A surface N atom (bonded to 5 Ti, and to Si of the adsorbate; 0.1 Å above the adsorbate-free surface's top heavy atom) beside the adsorbed product of the step SiCl3* → SiCl2* + Cl* (earlier: Si2Cl6 dissociates at its bond to SiCl3; SiCl3 = trichlorosilyl) on TiN(100) (clean surface) (θ = 0.86 nm⁻²) was studied in r2SCAN+rVV10 (remark: the program warned about the relaxation's electronic state; the product may have lower forms), where its smallest bond length d(N–Ti) equals 2.18 Å, its d_max(N–Ti) equals 2.31 Å and its d(N–Si_ads) equals 1.82 Å.